Calculated properties

compound, symmetry, case, functional, remark, result, measured
Nb2MnIn, P4/mmm, -1.5% biaxial strain in the (001) plane, mTASK, -, computed band gap 0.0 eV, -
Ta₂MoOs, "Fm3̄m, cubic", -, MACE-MPA-0 (machine-learned potential), -, average volume per atom 16 Å³ per atom, -
Co₂Cu₄AgAl, "Pmm2, orthorhombic", -, OFR2, -, electronic DOS in a window of about ±0.2 eV centered on the Fermi energy 0.647 states/eV per atom; degree of spin polarisation around EF -48.04 %; maximum local spin moment 1.470 Bohr magnetons, -
VNb, "Pmm2, orthorhombic", -, DFT (r2SCAN), without LO-TO splitting, highest Γ-point phonon frequency 259 cm⁻¹, -
LuNb2Al4, I4/mmm, +1% biaxial strain in the (001) plane, DFT (r2SCAN), -, electronic DOS in a window of about ±0.2 eV centered on the Fermi energy 0.449 states/eV per atom; elastic strain energy 3.092 meV atom⁻¹; mean in-plane stress σ∥ (positive = tensile) 2.555 GPa, -
Sc5Hf3O8, R-3m, -, DFT-PBEsol, -, electronic DOS in a window of about ±0.4 eV centered on the Fermi energy 0.406 states/eV per atom, -
Hf₂TaWC₄, "C2/m, monoclinic", -, SevenNet-0 (machine-learned potential), -, average volume per atom 12 Å³ per atom, -
K₂Te₅, "C2/m, monoclinic", -, MACE-MPA-0 (machine-learned potential), -, average volume per atom 39 Å³ per atom, -
Hf₁₀In₆N, "P3̄1m, trigonal", -, PET-OMat-S (machine-learned potential), -, ΔEf -0.3 eV atom⁻¹, -
TiV2Mn, Fm-3m, -, hybrid DFT (HSE06), -, computed band gap 0.0 eV, -
VNi, "Pm3̄m, cubic", -, DFT-PBEsol, -, magnetic moment 0.6 μB per atom, -
CdSe, "I4̄3m, cubic", at the lattice parameters of HgSe, GW (G0W0@HSE06), -, optical absorption threshold at 10 per micron 3.103 eV; reflectance (589 nm) 16.57 %; RI at 589 nm 2.373; imaginary refractive index (589 nm) 0.001; RI at 193 nm 2.190; imaginary refractive index (193 nm) 1.708, unstrained CdSe (P63mc): refractive index = 2.5 (300 K)